HfBr$_{4}$ adsorbed on amorphous SiO$_{2}$ with 4.1 F per nm², undissociated, 0.69 molecules/nm² by ωB97M-V//r2SCAN+rVV10 (remark: not checked against measurements; one small patch, and a learned potential made the glass; the surface is metastable, as it has a lower form) => ΔE$_{ads}$ (negative means binding) -0.64 eV
ClF$_{3}$ on fluorinated monoclinic HfO$_{2}$($\bar{1}$11) with 18.3 F/nm², undissociated, 0.76 molecules/nm² by HSE06-D3//r2SCAN+rVV10 (remark: not checked against measurements; partly dissociated, with a bond stretched by over 18%; the surface is metastable, as it has a lower form; a bond of the surface opens) => ΔE$_{ads}$ (negative means binding) -0.86 eV
Sr(C5Me5)2 adsorbed on hydroxylated α-Al2O3(0001), with 15.3 bridging OH per nm², coverage 0.73 per nm², intact by rev-vdW-DF2//r2SCAN+rVV10 (remark: not checked against measurements) => ΔE$_{ads}$ (negative means binding) -1.03 eV
SiMe3(NHSiMe3) adsorbed on Si(100)-(2×1), with one NH2 and one H on each dimer, and every NH2 on the same side of the row, undissociated, 0.85 molecules/nm² by HSE06-D3//r2SCAN+rVV10 (remark: not checked against measurements) => ΔE$_{ads}$ (negative means binding) -0.77 eV
BH$_{2}$OC(CH$_{3}$)(CHC(CH$_{3}$)(O)) on Ru(0001) by RPBE//rev-vdW-DF2 (remark: the same calculation in rev-vdW-DF2 missed its lab check) => binding energy to the surface (negative if bound) -0.55 eV, reaction energy of formation from gaseous BH$_{3}$, H$_{2}$O, CH$_{4}$ and H$_{2}$ 4.10 eV
MoO$_{2}$Cl$_{2}$ adsorbed on H-terminated Ge(100)-(2×1) with one H per dimer atom, undissociated, 0.78 molecules/nm² by rev-vdW-DF2//r2SCAN+rVV10 (remark: not checked against measurements; at best metastable, as a reacted form is lower in r2SCAN+rVV10) => ΔE$_{ads}$ (negative means binding) -0.39 eV
W(NtBu)2(NMe2)2 adsorbed on β-Si3N4(0001) with 6.0 F and 6.0 NH per nm², undissociated, 0.67 molecules/nm² by HSE06-D3//r2SCAN+rVV10 (remark: not checked against measurements) => ΔE$_{ads}$ (negative means binding) -0.86 eV
HBr on Al-terminated Al$_{3}$Ta(110) by RPBE//rev-vdW-DF2 (remark: the same calculation in rev-vdW-DF2 missed its lab check) => binding energy to the surface (negative if bound) -0.03 eV